Simulation summary

gallium antimonide (GaSb) (F-43m), tensile axis [111], superimposed isotropic tension held at 2 GPa, remaining stresses relaxed, with the hydrostatically expanded crystal as the stress and strain reference | r2SCAN meta-GGA | length of the most stretched Ga–Sb bond at 12.5% tensile strain: 3.008 Å | length of the most stretched Ga–Sb bond at 13.8% tensile strain: 3.061 Å | length of the most stretched Ga–Sb bond at 15% tensile strain: 3.111 Å | length of the most stretched Ga–Sb bond at 15.6% tensile strain: 3.143 Å | length of the most stretched Ga–Sb bond at 16.2% tensile strain: 3.175 Å | length of the most stretched Ga–Sb bond at 17.5% tensile strain: 3.242 Å